First-principles data

Crystal, Symmetry, System, Functional, Result
ordered Cd0.6Zn0.4S, R3m, uniaxial strain ∥ [11-20]: +2%, Stillinger-Weber (force field), E(ε) − E(0) 2.955 meV atom⁻¹; uniaxial stress (tension positive) 2.119 GPa
ordered Al0.5Ga1.5O3, R3, (0001) plane strained biaxially by -1.5%, PET-OMat-S (machine-learned potential), E(ε) − E(0) 6.350 meV atom⁻¹; half-trace of the in-plane stress tensor (compression negative) -6.972 GPa